DFT results

Task: estimate the r²SCAN+rVV10 result for a surface Ga atom (bonded to 4 O, and to S of the adsorbate; 1.7 Å below the adsorbate-free surface's top heavy atom) beside intact adsorbed EtSH on pristine am-InGaZnO4 surface (surface concentration Γ = 0.86 nm⁻²) (remark: one small patch, and a learned potential made the glass; at best metastable, as a reacted form is lower).
Answer: shortest Ga-O bond distance 1.84 Å, longest Ga–O bond 2.07 Å and length of the Ga-S bond to the adsorbed species 2.56 Å